Calculated properties

Compound & Space group & Theory & Result \\
\hline
Pb2Mn(BO3)2 & C2/m & r2SCAN+U & energy separation to the next valence band of the same spin 0.38 eV \\
barium lead sulfide (Ba4PbS5) & No. 79 & r2SCAN shifted to the HSE06 gap+SOC & real part of the refractive index at 589 nm with the electric field perpendicular to c 2.44; refractive index at 589 nm for light polarized along c 2.49 \\
Ba2Mn2PuN6 & R-3m & r²SCAN & number of 5f electrons per plutonium atom in filled states 5.1; plutonium 5f band centre (filled states only, Fermi level at zero) -1.26 eV; number of 2p electrons per nitrogen atom in filled states 4.0; nitrogen 2p band centre (filled states only, Fermi level at zero) -3.48 eV \\
Pd-Cu-Ga compound Pd4Cu2Ga & No. 1 & r²SCAN & mean Bader atomic volume of palladium 15.6 Å3; mean Bader atomic volume of copper 11.5 Å3; mean Bader atomic volume of gallium 11.7 Å3 \\